At the r2SCAN with HSE06 band edges level, Gd replacing Y in yttrium aluminum garnet (Y3Al5O12) (under the most favourable growth conditions for the dopant, Δμ_Gd = -8.15 eV and Δμ_Y = -8.43 eV relative to the elemental phases) (remark: the guest's 4f shell is frozen; not checked against measurements) shows a defect formation energy ΔHD,q (q = 0, EF = EV) of 0.01 eV and a defect formation enthalpy with the Fermi energy at midgap of 0.01 eV.
According to PBEsol ΔSCF on HSE06+D3(BJ) geometries, an S atom (bonded to 3 Mo at 2.36 to 2.37 Å; 3.2 Å from the defect's centre; 1.4 Å into the monolayer MoS2 from the other interface) at an S vacancy (charge -2; spin moment 2 μB; 1.6 Å into the monolayer MoS2 from the interface) in a stack of amorphous Al2O3 on monolayer MoS2 (remark: atoms' shifts narrowly missed their lab check; one small model of the interface) has a S 2p core-level shift in the initial-state approximation, with respect to the same atom in the absence of the defect of -1.17 eV and a S 2p chemical shift due to final-state effects, relative to the same atom in the defect-free system of 0.16 eV.
At the RPBE on rescaled rev-vdW-DF2 geometries level, O migration at Ir(100) (toward the bulk) (oxygen at 1.7 atoms per nm², moving from its lowest energy minimum at depths up to 2.15 Å to its lowest at depths of 2.15 to 4.3 Å) (remark: not checked against measurements; the real surface reconstructs, unlike this one; the saddle leads to a state with a displaced host atom; not the effective barrier, as the route passes a lower minimum that would trap the atom) shows an energy of the saddle point relative to the starting site, without zero-point energy of 1.55 eV.
According to LAK on r2SCAN geometries, an O atom (bonded to 1 Ga and 2 Zn; 2.76 Å from the defect) at interstitial H (charge -1; as H on metal; nearest metals Ga at 1.5 Å, Ga at 2.6 Å, Zn at 2.9 Å, Zn at 3.0 Å and Ga at 3.1 Å) in a-GaZnO (Ga:Zn = 1:2) (remark: such values missed their lab check; a learned potential made the glass; usually not the lowest form at this charge; includes a lasting rearrangement of the glass) has a ¹⁷O quadrupolar coupling constant C_Q of 5.40 MHz.
According to r2SCAN+rVV10, the band of the antisymmetric N-C stretch of CH3 bonded to N (mixed with the rock of CH3 bonded to N; the lower in wavenumber of 2 such; one mode per cell) at the reacting site after the step SiMe3(NMe2) → SiMe3* + NMe2* on pristine Cu(111) (cell area 0.9 nm²) (remark: the product may have lower forms) has an average interatomic distance in the bonds that stretch of 1.465 angstrom, a longitudinal interatomic force constant (Cartesian IFC) of the bond of 18.3 eV/Å² and a share of the assigned vibration in the band of 47 %.
According to HSE06, an interstitial H atom near the interface of an Al2O3 layer on Si(001) (0.8 Å into the amorphous Al2O3 from interface 2, the lower (001) face of Si against Al2O3, bonded to 1 O at charge +1, bonded to 1 Si at charge -1, Fermi level at the VBM of Si, against H2 molecules) (remark: one site in one model; its depth differs with its charge; not checked against measurements) has an E_f (q = -1) of 0.52 eV.
At the PBEsol level, Ru at the Σ3 (112)[1-10] symmetric tilt grain boundary in bcc W (one solute atom per 0.74 nm²) (remark: the same calculation in r2SCAN missed its lab check) shows a segregation energy at the most stable site, relative to a substitutional site in bulk W (negative = favorable segregation) of -0.59 eV.
According to r2SCAN on r2SCAN+rVV10 geometries, the reaction B-N + H2 → B-H + H-N of one molecule with one B-N bond in a-BN (sp²) (attack at B 3-fold coordinated by N, leaving N 3-fold coordinated by B at 105° and 135° to the reacting bond, one 1.51 Å bond chosen for low TS and product energies) (remark: barely checked against measurements; the glass is a bond-switching model; probably about 0.2 eV too low, to judge by coupled cluster on molecules) has a transition-state energy relative to the gas-phase molecule and pristine glass of 1.11 eV and an activation energy Ea from the lowest-energy pre-reaction state at the bond of 0.91 eV.
According to HISS, an O dangling bond (backed by two Hf) with added H near the interface of amorphous HfO2 on monolayer WS2 (1.4 Å into the amorphous HfO2 from interface 2) (remark: one site in one model; shallow levels aren't counted; a lower structure may be missing) has a stable charge state across the band gap of monolayer WS2 of 0.00 e.
According to harmonic transition-state theory on optB88-vdW//rev-vdW-DF2, H elimination from adsorbed SiH3N(CH3)2 to adsorbed SiH2N(CH3)2 on Si-terminated PtSi(011) (lattice axes b < a < c) carrying 17.7 Pt/nm² (surface cell area 1.58 nm²) (remark: the same calculation in rev-vdW-DF2 missed its lab check on clean surfaces' barriers; the saddle has no imaginary mode on a rigid slab; may be too fast, as any rise to the separated fragments isn't counted) has a common logarithm of the reaction probability per molecule striking the surface from the gas at 300 °C of 0.0.
According to PBEsol on rescaled r2SCAN geometries, fluorine trapped by the nitrogen vacancy in Ta4N3 [I4/mmm, No. 139] (lowest-energy V_N site, F coordination: 5 Ta + 4 N, incl. E_f(V_N), μ_F from F2(g), μ_N from pure N) (remark: not checked against measurements) has an E_sol (no ZPE) of 1.23 eV and an E_sol incl. r2SCAN ZPE of 1.26 eV.
According to ωB97M-V//r2SCAN+rVV10, the reaction O-H* + TaCl5 → O-TaCl4* + HCl (first ligand exchange) on monoclinic HfO2(-111) with hydroxyl coverages of 2.3 OH/nm² (terminal) and 2.3 OH/nm² (bridging) (1.31 nm² surface cell) (remark: r2SCAN+rVV10 missed its lab check on barriers; other bonds change too; the path ends above the lowest product, and the step's own rise may be far lower; the saddle may be that of another motion) has an overall reaction barrier, maximum energy rise from any state to a subsequent state, including product desorption of 1.81 eV.
According to PBEsol, a lone Co adatom at a step of Pt(100) whose edge runs along a close-packed row has an energy at the lower step edge relative to the terrace of -0.189 eV.
At the r2SCAN+rVV10 level, the etch step (*N)2SiF2 + HF(g) + H2O(g) → (*N)SiF3 + *NH + H2O(g) (HF breaking the Si-N back bond, with H2O as the proton's relay; once the site has reacted with 1 HF; the site also has a dative bond to *NH2) on β-Si3N4(0001) slab capped with 6.0 OH/nm² and 6.0 NH/nm² (1.50 nm² surface cell) (remark: not checked against measurements; the surface is metastable, as it has a lower form) shows a total binding energy of the two coadsorbed reactants relative to the free molecules and surface (negative if bound) of -1.52 eV, an energy of reaction for infinitely separated reactants and products of -0.90 eV and a reaction energy ΔEr (free reactants to adsorbed products, desorption excluded) of -1.41 eV.
At the PBEsol on rescaled r2SCAN geometries level, cleavage fracture on (100) planes in AlN [F-43m, No. 216] (cleaved with a step, in-plane cell dimensions 6.18 × 6.18 Å) (remark: not checked against measurements; may depend on the slab's thickness) shows a relaxed W_sep (two-surface total, lowest-energy r2SCAN geometry found) of 7.56 J/m^2.
According to HSE06, Co replacing Ti in rutile TiO2 [P4_2/mnm, No. 136] (charge +2, spin 3/2, about Cs symmetry, nucleus: Co with 6 O at 1.81 to 1.91 Å, part of the defect, 1.83 Å from the atom with the most spin) (remark: transition-metal guests' couplings missed their lab check; a lower, rearranged state exists; the orbital term is left out, and may be large) has a cobalt-59 hyperfine interaction tensor eigenvalue closest to zero of -29.4 MHz, a cobalt-59 hyperfine coupling tensor eigenvalue with the second-largest absolute value of -58.2 MHz, a largest-magnitude principal value of the ⁵⁹Co hyperfine tensor of -89.8 MHz and a cobalt-59 Fermi contact coupling due to core polarisation of -25.2 MHz.